We ran r²SCAN+rVV10 on C2/m Nb6C5(11-1) on Fm-3m SrS(100) and found that its minimum interfacial distance is 2.64 Å and its potential step due to the interface dipole is 1.81 eV. When monoclinic ScNbO₄(010) on rhombohedral MgCN₂(011̄2) is calculated with r²SCAN+rVV10 with HSE06 band edges, the valence band discontinuity ΔEv (positive if higher in ScNbO₄) is -1.54 eV and the conduction band discontinuity ΔEc (positive if higher in ScNbO₄) is -1.43 eV. We ran r²SCAN on the c-BN(001)–Zr₃Si₂ interface and found that its specific interfacial energy is 3.66 J/m2. We ran r²SCAN on the interface between crystalline Mo₃Tl and a-HfO₂, interfacial oxygen 7 nm⁻² (remark: a learned potential made the glass) and found that its vacuum work function of the electrode cleaved from the insulator is 4.913 eV and its unrelaxed W_sep is 2.030 J/m2. When a Hg₀.₁₂₅Zn₀.₃₇₅Mg₀.₅S₀.₄₃₇₅Se₀.₅₆₂₅/Si₁₋ₓGeₓ (x = 0.875) heterostructure on a (110) Ge substrate is calculated with HSE06 + spin-orbit coupling, the valence band discontinuity ΔEv (positive if higher in Hg₀.₁₂₅Zn₀.₃₇₅Mg₀.₅S₀.₄₃₇₅Se₀.₅₆₂₅) is -1.782 eV, the calculated energy gap of Hg₀.₁₂₅Zn₀.₃₇₅Mg₀.₅S₀.₄₃₇₅Se₀.₅₆₂₅ is 2.646 eV and the calculated energy gap of Si₀.₁₂₅Ge₀.₈₇₅ is 0.767 eV. We ran r²SCAN on the Cd₂SeTe(001)–TaB₂ interface and found that its specific interfacial energy is 1.14 J/m2. We ran r²SCAN with HSE06 band edges on TcZr on amorphous HfO2 (remark: a learned potential made the glass; doubtful) and found that its Schottky barrier Φp is 4.263 eV. We ran r²SCAN+rVV10 on the monoclinic SrSiO₃(101̄)/zircon-type YVO₄(100) interface and found that its W_sep is 1.08 J/m2, its minimum interfacial distance is 2.23 Å and its potential step due to the interface dipole is -0.39 eV. When amorphous Y0.8Zr0.2O1.6 on Si is calculated with dielectric-dependent PBE0 (remark: a learned potential made the glass; this method failed its lab check), the calculated dielectric film band gap (Eg) is 5.606 eV. We ran r²SCAN+rVV10 on the tetragonal Zr₃Ge(100)/hexagonal C(0001) interface and found that its W_sep is 1.33 J/m2, its minimum interfacial distance is 2.33 Å and its Φ(Zr₃Ge) − Φ(C) is -0.88 eV. We ran r²SCAN+rVV10 on the zircon-type ZrSiO₄(110)/bcc Nb(110) interface (remark: an idealized interface; this method failed its lab check) and found that its high-frequency (clamped-ion) inverse interface capacitance is -2.5 m²/F and its interface contribution to EOT (frozen ions) is -0.9 Å. We ran r²SCAN+rVV10 on the cubic CuCl(100)/tetragonal HfO₂(100) interface and found that its W_sep is 0.83 J/m2, its minimum interfacial distance is 1.89 Å and its potential step due to the interface dipole is 2.06 eV.